Task: estimate the HSE result for O12 Te3 W1 (space group P-1, No. 2).
Answer: average volume per atom 11.9 A^3/atom

Q: What does r2SCAN+rVV10 give for CaAl2Se4 (space group Cccm)?
A: The theoretical density is 3.90 g/cc, the energy relative to the most stable decomposition products is 6 meV per atom and the E_coh is 4.32 eV per atom.

Task: estimate the r²SCAN result for the (31-1) surface of Sc2Mo2C3 (space group C2/m).
Answer: Ead of O using r²SCAN -2.35 eV, Ead of C using r²SCAN 1.86 eV and carbon adsorption energy minus oxygen adsorption energy with the r2SCAN meta-GGA functional 4.21 eV

Task: estimate the r²SCAN result for Pb1 S6 Ta3 (space group P6_3/mcm, No. 193).
Answer: elongation ratio of the Wulff shape 1, largest {hkl} Wulff area fraction 60 % and Wulff-shape surface energy Σγ_hkl A_hkl/ΣA_hkl 0.55 J m⁻²

Task: estimate the r2SCANh result for O48 Sc11 W12 Zn1 (space group P1, No. 1).
Answer: average volume per atom 11.5 A^3/atom

Task: estimate the HSE06 with spin-orbit coupling where it matters, at 300 K result for As1 In1 O3 (space group R3m, No. 160).
Answer: electron density-of-states effective mass (HSE06) 0.47 m₀

Task: estimate the r2SCAN+D4 result for Al1 Cu1 P2 S6 (space group R3, No. 146).
Answer: ΔEf -0.55 eV per atom

Task: estimate the r²SCAN result for Sr3AgSn12O16 (space group P1).
Answer: average volume per atom 18.8 A^3/atom

Task: estimate the HSE result for Ag3 As4 Dy3 (space group I-43d, No. 220) (remark: 4f levels left out).
Answer: calculated Eg 1.38 eV

Task: estimate the r²SCAN result for the (10-10) facet of B1 Rh3 Sb1 (space group P6_3/mmc, No. 194).
Answer: WF 4.49 eV

Q: What does r2SCAN+rVV10 give for SnSe2 (space group I-42d)?
A: The theoretical density is 5.02 g/cc, the energy relative to the most stable decomposition products is 67 meV per atom and the E_coh is 3.33 eV per atom.
In the lab, SnSe2 (P-3m1) shows a cohesive energy of 3.03 eV per atom (heats of formation). In the lab, SnSe2 (trigonal, P-3m1) shows a density of 6.01 g/cm³.

Task: estimate the r²SCAN result for Ga2 O6 Sr3 (space group P1, No. 1).
Answer: total magnetic moment per atom 0.00 μ_B/atom

Q: What does r²SCAN give for ZrW2O8 (zirconium tungstate) (space group C2/c, No. 15)?
A: The ΔEf is -2.67 eV per atom.

Q: What does r²SCAN give for Cu4 Ni3 Zn1 (space group C2/m, No. 12)?
A: The ΔEf is -0.02 eV per atom.

Task: estimate the r²SCAN result for the (111) facet of Mg5 Pt10 Si16 (space group F-43m, No. 216).
Answer: surface energy γ 1.04 J m⁻²

Q: What does GGA-PBEsol give for Fe1 Ga1 Mn4 (space group C2/m, No. 12)?
A: The ΔEf is -0.01 eV per atom.